## GaN(10-10) facet whose top Ga atoms each carry one OH and whose top N atoms each carry one H, etch step *NH + HF(g) → F (on 1 Ga) + *NH-H (HF splitting its H-F bond), 0.99 nm² supercell
HSE06-D3(BJ)//r2SCAN+rVV10 results
remark: not checked against measurements
adsorption energy E_ads before reaction (negative = exothermic): -0.78 eV
energy change on forming the product from the separated reactants: 0.84 eV

## rearranged form of amorphous HfO2 with F, then modified (O replaced by 2 F: 2.5 per nm²), recoil ejection of HfF4 from the surface, kick along the outward normal to the group HfF4 as a whole with ligands that it shared with its neighbours, which has 1 Hf-F, 1 Hf-O and 3 F-Hf bonds to the surface and whose Hf lies 1.86 Å below the highest atom, 1.19 nm² cell at 0 K
r²SCAN results
remark: not checked against measurements; a learned potential made the glass
unrelaxed removal energy of neutral HfF4 (all atoms fixed): 11.59 eV

## monoclinic Ga2O3, pair made of a calcium-on-gallium substitution and an iron-on-gallium substitution, energetically preferred configuration in each charge state
HSE06 results
remark: the supercell may bias an open shell's anisotropy; not checked against measurements
lowest diagonal component of the elastic dipole tensor in its principal axes, for charge state -1 and a Fermi level at the valence band edge (positive if it swells the crystal): 15.0 eV
median eigenvalue of Pij for q = -1 and EF = Ev (positive = lattice expansion): 16.5 eV
largest principal elastic dipole component, q = -1, Fermi level referenced to and set at the VBM (positive sign for lattice dilation): 18.4 eV

## H-covered (000-1) surface of GaN, neutral Ge atom on Ga's site, H adatoms at 0.75 per surface atom, 1.05 nm² cell
HSE06-D3(BJ)//r2SCAN+rVV10 results
remark: r2SCAN+rVV10 missed its lab check; its electronic state is in doubt; the polar slab has an unscreened field
ΔE_seg from layer 6 to layer 2, negative when the atom prefers layer 2: -0.06 eV
segregation energy from the sixth to the fourth atomic layer, negative if favourable: -0.03 eV

## GaInO4Zn (space group R3m), tin-on-indium substitution, modeled as ordered, q = +1 defects at 1E20/cm³, no phonon scattering by electrons or holes
r2SCAN + T-matrix and Boltzmann transport results
remark: this method missed its lab check on dopants that give free carriers; the defect's scattering is probably a little low; the real, disordered material conducts heat much less well
average phonon-defect scattering rate at 1.5 THz due to force-constant changes only: 0.18 ns⁻¹

## Al2O3 on (0001)-oriented Al0.25Ga0.75N, O atom (bonded to 3 Al at 1.78 to 1.90 Å; 2.3 Å from the defect's centre; 3.3 Å into the amorphous Al2O3 from the interface at the N face (000-1) of Al0.25Ga0.75N) at an O vacancy (charge 0; 1.7 Å into the amorphous Al2O3 from the interface at the N face (000-1) of Al0.25Ga0.75N) in a stack
HSE06 results
remark: one small model of the interface; the glass has partly ordered; atoms move off their sites; a bond of the stack has broken
IAO atomic charge of oxygen in the electronic ground state: -0.90 e

## interstitial-type O defect near the boundary of non-crystalline Al2O3 on non-crystalline InGaZn4O7, 0.7 Å into the amorphous Al2O3 from interface 1, bonded to 1 Al + 3 Zn at charge +1, bonded to 1 Al + 1 Ga + 1 Zn at charge -2, Fermi level at the VBM of amorphous InGaZn4O7, against O2 molecules
HISS results
remark: one site in one model; not checked against measurements
ΔHf (q = -1): 3.25 eV

## (01-12)-oriented InF3 surface, ligand transfer F* + BCl3 → Cl* + BFCl2, which hands Cl to a top In atom (originally bonded to 6 F; already with 2 Cl in place of as many F), surface unit cell of 1.17 nm²
RPBE//r2SCAN+rVV10 results
remark: not checked against measurements; a state may be metastable
ΔEr between separated reactants and separated products, surface in its lowest-lying structure found: -0.27 eV